First-principles data

r2SCAN+U run on CrP3O9 (chromium(III) metaphosphate) in P21/c, (001)-oriented surface, top layer O (out of 3 O), then CrO (out of CrO3), O, O, P, P, a half-occupied layer of O, O, O (out of CrO2), 2 O (out of 3 O) and P finished: E_surf = 0.92 J/m²
r2SCAN meta-GGA run on (100) CsCl-type TaW surface, top layer a half-occupied layer of Ta, then W finished: E_surf = 3.86 J/m²
r2SCAN meta-GGA run on (110) MnPdSb4 surface in P2/m, top layer 2 Sb, then MnPd finished: E_surf = 0.58 J/m²
r2SCAN meta-GGA run on (001) Ca2CuFeO3S surface in P4/nmm, top layer a half-occupied layer of Cu, then S finished: E_surf = 0.93 J/m²
r2SCAN meta-GGA run on (011) Sr8Cu3In4N5 surface in Immm, top layer Sr, then In finished: E_surf = 0.71 J/m²
r2SCAN meta-GGA run on (131) Ba5LaO6 surface in C2/m, top layer O, then Ba5LaO4 finished: E_surf = 0.41 J/m²
r2SCAN meta-GGA run on (110) Bi3RhO7 surface in C2221, top layer 2 Bi, then 2 O finished: E_surf = 0.71 J/m²
r2SCAN+rVV10 run on (001) Eu4As2O surface in I4/mmm, top layer Eu, then As finished: E_surf = 0.72 J/m²
r2SCAN meta-GGA run on (10-11) Pd3Se2 surface in R32, top layer PdSe, then Pd finished: E_surf = 0.59 J/m²
r2SCAN+rVV10 run on BaAuSb in P63/mmc, (10-10) surface, ending in Au (out of AuSb) over Sb (out of AuSb) and 2 Ba finished: E_surf = 0.83 J/m²
r2SCAN meta-GGA run on (011) WMn2B4 surface in Immm, top layer a half-occupied layer of W, then Mn finished: E_surf = 2.86 J/m²
r2SCAN meta-GGA run on (101) Ba2LuO4 surface in I4/mmm, top layer a half-occupied layer of O, then Ba finished: E_surf = 0.81 J/m²